Calculated properties

Crystal  Symmetry  System  Theory  Remark  Result
Al₂SrS₄  R3̄m  -  ensemble Monte Carlo (on r2SCAN's valleys corrected by HSE06)  -  mean electron velocity over the first 50 nm of travel (E = 100 kV/cm) 1.18 10⁷ cm/s; electron drift velocity vd at E = 100 kV/cm 1.27 10⁷ cm/s
Al₂BaTe₄  P4/nbm  bands: hse06, direction: fastest, kelvin: 300, field: 100, length: 50, screening: 0.069  ensemble Monte Carlo (on r2SCAN's valleys corrected by HSE06, with an input set by hand)  with an input chosen by hand  mean electron velocity over the first 50 nm of travel (E = 100 kV/cm) 1.13 10⁷ cm/s; Monte Carlo electron mobility along the field 160 cm²/Vs
Ga₂Mg₂Te₅  P3̄m1  bands: hse06, direction: fastest, kelvin: 300, field: 100, length: 50  ensemble Monte Carlo (on r2SCAN's valleys corrected by HSE06)  -  mean electron velocity over the first 50 nm of travel (E = 100 kV/cm) 2.58 10⁷ cm/s; Monte Carlo electron mobility along the field 780 cm²/Vs
defect chalcopyrite In₂ZnSe₄  -  -  ensemble Monte Carlo (on r2SCAN's valleys corrected by HSE06)  -  mean electron velocity over the first 50 nm of travel (E = 100 kV/cm) 3.16 10⁷ cm/s; electron drift velocity vd at E = 100 kV/cm 0.79 10⁷ cm/s
CdAg₂GeSe₃S  Cm  bands: hse06, direction: fastest, kelvin: 300, field: 100, length: 50, height: 0.49  ensemble Monte Carlo (on r2SCAN's valleys corrected by HSE06, with an input set by hand)  with an input chosen by hand, with imaginary phonons left out  mean electron velocity over the first 50 nm of travel (E = 100 kV/cm) 3.31 10⁷ cm/s; Monte Carlo electron mobility along the field 1400 cm²/Vs
Zn₃CdS₄  P4̄3m  -  ensemble Monte Carlo (on r2SCAN's valleys corrected by HSE06)  -  mean electron velocity over the first 50 nm of travel (E = 100 kV/cm) 2.21 10⁷ cm/s; electron drift velocity vd at E = 100 kV/cm 1.57 10⁷ cm/s
defect chalcopyrite Ga₂ZnS₄  -  -  ensemble Monte Carlo (on r2SCAN's valleys corrected by HSE06)  -  mean electron velocity over the first 50 nm of travel (E = 100 kV/cm) 1.73 10⁷ cm/s; electron drift velocity vd at E = 100 kV/cm 1.57 10⁷ cm/s
MgK₂Te₂  Ibam  bands: hse06, direction: fastest, kelvin: 300, field: 100, length: 50, height: 0.22  ensemble Monte Carlo (on r2SCAN's valleys corrected by HSE06, with an input set by hand)  with an input chosen by hand  mean electron velocity over the first 50 nm of travel (E = 100 kV/cm) 0.83 10⁷ cm/s; Monte Carlo electron mobility along the field 120 cm²/Vs
Ga₂CaP₂  P6₃/mmc  bands: hse06, direction: fastest, kelvin: 300, field: 100, length: 50, alpha: 0  ensemble Monte Carlo (on r2SCAN's valleys corrected by HSE06, with an input set by hand)  with an input chosen by hand  mean electron velocity over the first 50 nm of travel (E = 100 kV/cm) 1.59 10⁷ cm/s; Monte Carlo electron mobility along the field 340 cm²/Vs
BaSrZnP2  Cmc21  -  ensemble Monte Carlo (on r2SCAN's valleys corrected by HSE06)  -  mean electron velocity over the first 50 nm of travel (E = 100 kV/cm) 1.84 10⁷ cm/s; electron drift velocity vd at E = 100 kV/cm 1.38 10⁷ cm/s
InZn₂AgTe₄  I4̄2m  -  ensemble Monte Carlo (on r2SCAN's valleys corrected by HSE06)  -  mean electron velocity over the first 50 nm of travel (E = 100 kV/cm) 4.10 10⁷ cm/s; electron drift velocity vd at E = 100 kV/cm 0.46 10⁷ cm/s
chalcopyrite GaCuS₂  -  -  ensemble Monte Carlo (on r2SCAN's valleys corrected by HSE06)  -  mean electron velocity over the first 50 nm of travel (E = 100 kV/cm) 2.65 10⁷ cm/s; electron drift velocity vd at E = 100 kV/cm 0.99 10⁷ cm/s